Crystal	Space group	System	Method	Result
IrLiF6	R-3	neutral Li on the Ir site (Li_Ir), 32-atom supercell	r²SCAN+rVV10	DOS within ~0.4 eV of EF 0.226 states/eV per atom; spin polarization around the Fermi energy -95.47 %; net magnetic moment of the simulation cell (spin only) 4 Bohr magnetons; maximum atom-resolved spin moment 1.150 Bohr magnetons
PdCo	P3m1	Zn-on-Co substitution (Zn_Co) (site 1 of 6), 16.7% Zn doping	LDA+SOC	DOS within ~0.4 eV of EF 1.153 states/eV per atom; net magnetic moment of the simulation cell (spin only) 9.793 Bohr magnetons; maximum atom-resolved spin moment 1.786 Bohr magnetons; maximum absolute local orbital moment 0.108 Bohr magnetons